First-principles data

Q: What does harmonic transition-state theory on r2SCAN+rVV10//rev-vdW-DF2 give for C₂H₅(a) → C₂H₄(a) + H(a) on the Ru(101̄5) facet (remark: the same calculation in rev-vdW-DF2 missed its lab check on barriers)?
A: The log10 of the forward rate constant in s⁻¹ (200 °C) is 12.9, the log10 of the forward rate constant in s⁻¹ (300 °C) is 12.9, the log10 of the forward rate constant in s⁻¹ (400 °C) is 13.0 and the log10 of the backward rate constant in s⁻¹ (300 °C, per site at unit coverages) is 7.1.

Q: What does harmonic transition-state theory on r2SCAN+rVV10//rev-vdW-DF2 give for CH₃C(O)CHCHCHCHCH(a) → CH₂C(O)CHCHCHCHCH(a) + H(a) on the Mo(110) facet (remark: the same calculation in rev-vdW-DF2 missed its lab check on barriers)?
A: The log10 of the forward rate constant in s⁻¹ (200 °C) is 5.8, the log10 of the forward rate constant in s⁻¹ (300 °C) is 7.0, the log10 of the forward rate constant in s⁻¹ (400 °C) is 7.9 and the log10 of the backward rate constant in s⁻¹ (300 °C, per site at unit coverages) is 0.6.

Q: What does harmonic transition-state theory on optB88-vdW//rev-vdW-DF2 give for CH₂CHC(a) → CHCHC(a) + H(a) on the Ir(211) facet (remark: the same calculation in rev-vdW-DF2 missed its lab check on barriers)?
A: The log10 of the forward rate constant in s⁻¹ (200 °C) is 11.2, the log10 of the forward rate constant in s⁻¹ (300 °C) is 11.6, the log10 of the forward rate constant in s⁻¹ (400 °C) is 11.8 and the log10 of the backward rate constant in s⁻¹ (300 °C, per site at unit coverages) is 5.7.

Task: estimate the harmonic transition-state theory on r2SCAN+rVV10//rev-vdW-DF2 result for the reaction CN* → C* + N* on Rh(111) (remark: the same calculation in rev-vdW-DF2 missed its lab check on barriers; the slab's lower magnetic state isn't used).
Answer: log10 of the forward rate constant in s⁻¹ (200 °C) -2.8, log10 of the forward rate constant in s⁻¹ (300 °C) -0.2, log10 of the forward rate constant in s⁻¹ (400 °C) 1.7 and log10 of the backward rate constant in s⁻¹ (300 °C, per site at unit coverages) -4.3

Q: What does harmonic transition-state theory on rev-vdW-DF2 give for the reaction Ti(N(CH3)2)4* → Ti(N(CH3)2)3* + N(CH3)2* on Si-terminated C54-TiSi2(111) precovered with 8.8 Cl per nm² (1.82 nm² cell) (remark: this method missed its lab check on clean surfaces' barriers; the surface itself rearranges; an adsorbed state may be short-lived; only a state on top of the layer, and a chemisorbed one may have been missed; the layer rearranges into a higher form than its reference, and a lower one may exist; may include a further rebuilding of the surface; only an estimate, as no saddle converged; may be too fast, as any rise to the separated fragments isn't counted)?
A: The log10 of the forward rate constant in s⁻¹ (200 °C) is 0.1, the log10 of the forward rate constant in s⁻¹ (300 °C) is 1.6 and the log10 of the forward rate constant in s⁻¹ (400 °C) is 2.7.

Q: What does harmonic transition-state theory on r2SCAN+rVV10//rev-vdW-DF2 give for CH₂C(CH₂)NH₂_ads → CH₂C(CH₂)NH_ads + H_ads on silicon-terminated CoSi₂(111) (remark: the same calculation in rev-vdW-DF2 missed its lab check on barriers)?
A: The log10 of the forward rate constant in s⁻¹ (200 °C) is 4.7, the log10 of the forward rate constant in s⁻¹ (300 °C) is 6.1, the log10 of the forward rate constant in s⁻¹ (400 °C) is 7.1 and the log10 of the backward rate constant in s⁻¹ (300 °C, per site at unit coverages) is 3.2.

Task: estimate the harmonic transition-state theory on optB88-vdW//rev-vdW-DF2 result for WOF(a) → WO(a) + F(a) on the W(110) facet (remark: the same calculation in rev-vdW-DF2 missed its lab check on barriers).
Answer: log10 of the forward rate constant in s⁻¹ (200 °C) -0.6, log10 of the forward rate constant in s⁻¹ (300 °C) 1.7, log10 of the forward rate constant in s⁻¹ (400 °C) 3.4 and log10 of the backward rate constant in s⁻¹ (300 °C, per site at unit coverages) 11.0

Task: estimate the harmonic transition-state theory on rev-vdW-DF2 result for the reaction Rh(Me-amd)(CO)2* → Rh(CO)2* + Me-amd* on Al/Rh-terminated RhAl(110) (Me-amd: N,N'-dimethylacetamidinate) (remark: this method missed its lab check on barriers).
Answer: log10 of the forward rate constant in s⁻¹ (200 °C) 12.2, log10 of the forward rate constant in s⁻¹ (300 °C) 12.4, log10 of the forward rate constant in s⁻¹ (400 °C) 12.4, log10 of the backward rate constant in s⁻¹ (300 °C, per site at unit coverages) 5.3 and log10 of the reaction probability per collision from the gas (300 °C) 0.0

Q: What does harmonic transition-state theory on RPBE//rev-vdW-DF2 give for the formation of 2 carbon adatoms from surface-bound C2 on the Si-terminated (101̄2) facet of TaSi₂ (remark: the saddle has no imaginary mode on a rigid slab)?
A: The log10 of the forward rate constant in s⁻¹ (200 °C) is -0.8, the log10 of the forward rate constant in s⁻¹ (300 °C) is 1.7 and the log10 of the forward rate constant in s⁻¹ (400 °C) is 3.4.